Computed values

HSE06 on r2SCAN+rVV10 geometries run on free-standing ZrO2 slab (parent phase: polar orthorhombic Pca21, orientation: (001), cation layers: 3), 2 adsorbed H2O per face in a 27 Å² cell, negative face given 1 H⁺ taken from the positive face, polar direction c (remark: not checked against measurements; sensitive to the arrangement of H; the k-mesh can miss a band edge) finished: ionization energy (IE) of the surface toward which the polarization points = 6.82 eV, ionization energy of the negative polar surface = 6.44 eV, electron affinity of the positive polar surface = 1.24 eV, electron affinity χ of the negatively poled surface = 0.87 eV, calculated band gap (counting any surface states) = 5.58 eV
r2SCAN+rVV10 run on a free-standing (100) film of 6 cation layers cut from polar orthorhombic (Pca21) Hf0.5Zr0.5O2, polar axis c, Hf and Zr in alternate planes, 1×2 cell, bare, doped with 2 N for O and 1 O vacancy per 51 Å² cell, dopants in the outermost cation layer at the face with the lower vacuum level before doping (remark: not checked against measurements; the doped film is only metastable; the k-mesh can miss a band edge) finished: ionisation energy (face with the higher vacuum level before doping) = 7.40 eV, ionisation energy (face with the lower vacuum level before doping) = 7.33 eV, electron affinity (face with the higher vacuum level before doping) = 3.43 eV, electron affinity (face with the lower vacuum level before doping) = 3.36 eV, calculated band gap (counting any surface states) = 3.96 eV
HSE06 on r2SCAN+rVV10 geometries run on free-standing HfO2 slab (parent phase: polar orthorhombic Pca21, orientation: (110), cation layers: 8), c as polar axis, both surfaces N-substituted, each with 1 × 2 N replacing 1 × 3 O per 36 Å² (remark: this method missed its lab check; the k-mesh can miss a band edge) finished: ionisation energy from the bulk band edge (mean of both faces) = 6.75 eV
one-shot HSE06 on r2SCAN+rVV10 orbitals and geometries run on unsupported (10-10) nanosheet of 6 cation layers taken from the wurtzite polymorph of ZnO (P6_3mc), 2×1 slab model with a 34 Å² cross section, 1 H2O added to each of its two faces (remark: this method missed its lab check; sensitive to the arrangement of H; the k-mesh can miss a band edge) finished: ionisation energy from the bulk band edge (mean of both faces) = 6.96 eV
r2SCAN+rVV10 run on suspended 8-cation-layer-thick TiO2 membrane cut parallel to the (100) plane of anatase (I41/amd), 2×1 slab model with a 72 Å² cross section, 4 H2O added to each of its two faces (remark: not checked against measurements; sensitive to the arrangement of H; the k-mesh can miss a band edge) finished: ionisation energy (mean of both faces) = 6.72 eV, electron affinity averaged over both surfaces = 3.88 eV, calculated band gap (counting any surface states) = 2.84 eV
r2SCAN+rVV10 run on free-standing (100) film of 6 cation layers cut from body-centred tetragonal (P42/mnm) GaN, 2 HF adsorbed per side per 35 Å², (2×1) surface unit cell, indices of the 5.5 × 5.5 × 3.2 Å bulk cell (remark: the same calculation in HSE06 missed its lab check; sensitive to the arrangement of H; the k-mesh can miss a band edge) finished: ionisation energy from the bulk band edge (mean of both faces) = 8.09 eV
r2SCAN+rVV10 run on a free-standing (01-12) film of 8 cation layers cut from α (corundum, R-3c) Al2O3, indexed on a 4.8 × 4.8 × 13.0 Å cell, with 1 H2O taken up on each face per 24 Å² cell (remark: not checked against measurements; sensitive to the arrangement of H; the k-mesh can miss a band edge) finished: ionisation energy (mean of both faces) = 6.56 eV, electron affinity averaged over both surfaces = 1.31 eV, calculated band gap (counting any surface states) = 5.25 eV